We ran WC on B2 NiMn [Pm-3m] (+2% uniaxial strain along [001], other dimensions held) and found that its DOS near EF (about ±0.2 eV) is 0.782 states/eV per atom, its mean Fermi velocity ⟨vF⟩ is 3.248 10⁵ m/s, its spin polarization near the Fermi level is -63.63 % and its largest on-site spin moment is 3.356 Bohr magnetons.

We ran PBEsol on the Zr-Pd-In compound Zr4Pd5In [#123] and found that its DOS near EF (about ±0.2 eV) is 0.943 states/eV per atom.

When the Ru-Cu compound RuCu8 [#139] is calculated with WC, the DOS near EF (about ±0.2 eV) is 0.696 states/eV per atom.

When the Ta-Ti compound TaTi3 [#139] is calculated with OFR2, the DOS near EF (about ±0.2 eV) is 1.507 states/eV per atom and the mean Fermi velocity ⟨vF⟩ is 3.087 10⁵ m/s.

We ran vdW-DF-cx on the Pt-Ni compound Pt3Ni [#123] and found that its DOS near EF (about ±0.2 eV) is 1.625 states/eV per atom, its mean Fermi velocity ⟨vF⟩ is 3.133 10⁵ m/s, its spin polarization near the Fermi level is -18.53 % and its largest on-site spin moment is 0.641 Bohr magnetons.

When V8Re [I4/mmm] is calculated with r2SCAN, the DOS near EF (about ±0.2 eV) is 1.268 states/eV per atom.

We ran PBEsol on the Ta-Ti-Ru compound TaTiRu2 [#51] (biaxially strained by +1.5% in the (010) plane) and found that its DOS near EF (about ±0.2 eV) is 0.617 states/eV per atom, its energy relative to the unstrained structure is 7.628 meV per atom and its mean in-plane stress σ∥ (positive = tensile) is 5.598 GPa.

We ran PBEsol on Sr4GaSi3 [Pmm2] and found that its DOS near EF (about ±0.2 eV) is 0.391 states/eV per atom.

We ran r2SCAN on the Ni-Ag-Al compound NiAg4Al5 [#156] and found that its DOS near EF (about ±0.2 eV) is 0.341 states/eV per atom.

We ran OFR2 on Ca2CrO4 [I4/mmm] and found that its DOS near EF (about ±0.2 eV) is 0.360 states/eV per atom, its spin polarization near the Fermi level is 99.45 % and its largest on-site spin moment is 1.833 Bohr magnetons.

When Cr3B4 [Immm] is calculated with WC, the DOS near EF (about ±0.2 eV) is 0.645 states/eV per atom.

We ran TM on the sodium chromium oxide Na3CrO4 [#121] and found that its DOS near EF (about ±0.2 eV) is 0.404 states/eV per atom, its spin polarization near the Fermi level is 100 % and its largest on-site spin moment is 0.898 Bohr magnetons.

When the W-Rh-Ni compound WRhNi2 [#139] (biaxially strained by -1% in the (100) plane) is calculated with r2SCAN (remark: doubtful: the average over energy may be far from the value at the Fermi level itself, and can even change the other way), the DOS near EF (about ±0.2 eV) is 0.664 states/eV per atom.

When Sn3S3Se2Te [#156] (biaxially strained by +1.6% in the (0001) plane) is calculated with BEEF-vdW (remark: doubtful: the average over energy may be far from the value at the Fermi level itself, and can even change the other way), the DOS near EF (about ±0.2 eV) is 0.143 states/eV per atom.

When the Hf-Ta-W compound HfTa4W5 [#123] is calculated with MS-B86bl, the DOS near EF (about ±0.2 eV) is 0.887 states/eV per atom.

When IrCo3 [Pm-3m] is calculated with r²SCAN+SOC (remark: doubtful), the DOS near EF (about ±0.2 eV) is 0.842 states/eV per atom.

We ran HSE06 on the cobalt palladium silicide CoPdSi4 [#166] and found that its DOS near EF (about ±0.2 eV) is 0.139 states/eV per atom.

We ran WC on Pt2NiAl3 [P-4m2] (at 8 GPa) and found that its DOS near EF (about ±0.2 eV) is 0.485 states/eV per atom.

When IrPt2Ge4 [C2/m] is calculated with r2SCAN, the DOS near EF (about ±0.2 eV) is 0.244 states/eV per atom.

When Ti3S3Se2Te [#156] is calculated with rev-vdW-DF2, the DOS near EF (about ±0.2 eV) is 0.704 states/eV per atom.

When the Ta-Co compound TaCo [#62] is calculated with vdW-DF-C09, the DOS near EF (about ±0.2 eV) is 0.650 states/eV per atom.

We ran PBEsol+SOC on Li3LuBi2 [P-3m1] and found that its DOS near EF (about ±0.2 eV) is 0.146 states/eV per atom.

We ran r2SCAN on the Rh-Co compound RhCo7 [#187] (biaxially strained by -2.4% in the (11-20) plane) and found that its DOS near EF (about ±0.2 eV) is 0.733 states/eV per atom, its spin polarization near the Fermi level is -61.72 %, its largest on-site spin moment is 1.960 Bohr magnetons, its energy relative to the unstrained structure is 10.06 meV per atom and its mean in-plane stress σ∥ (positive = tensile) is -3.821 GPa.

We ran r²SCAN+rVV10 on PtAg3 [Pm-3m] and found that its DOS near EF (about ±0.2 eV) is 0.259 states/eV per atom and its mean Fermi velocity ⟨vF⟩ is 9.291 10⁵ m/s.

We ran rev-vdW-DF2 on ScAsSeTe2 [#166] and found that its DOS near EF (about ±0.2 eV) is 0.180 states/eV per atom.

We ran r2SCAN on copper cadmium tin selenide (Cu2CdSnSe4) [#25] (applied [001]–[010] shear of +4.5%) and found that its DOS near EF (about ±0.2 eV) is 0.065 states/eV per atom, its energy relative to the unstrained structure is 4.495 meV per atom and its τ is 1.299 GPa.

We ran LDA on the indium molybdenum nitride InMoN2 [#166] and found that its DOS near EF (about ±0.2 eV) is 0.594 states/eV per atom and its mean Fermi velocity ⟨vF⟩ is 3.783 10⁵ m/s.

When the Mg-In-Al compound Mg2InAl2 [#10] is calculated with TM (remark: doubtful), the DOS near EF (about ±0.2 eV) is 0.386 states/eV per atom.

When the Ru-Ni-Al compound Ru2NiAl3 [#123] (in the unit cell of Fe2NiAl3) is calculated with rSCAN, the DOS near EF (about ±0.2 eV) is 0.466 states/eV per atom.

We ran N12 on the scandium titanium nitride Sc3Ti2N4 [#166] and found that its DOS near EF (about ±0.2 eV) is 0.408 states/eV per atom.

We ran WC on the Mn-Pd compound MnPd5 [#65] and found that its DOS near EF (about ±0.2 eV) is 1.169 states/eV per atom, its spin polarization near the Fermi level is 14.82 % and its largest on-site spin moment is 3.841 Bohr magnetons.

When the hafnium germanide Hf2Ge [#140] (uniaxial strain ∥ [110]: +1.5%) is calculated with WC, the DOS near EF (about ±0.2 eV) is 0.424 states/eV per atom.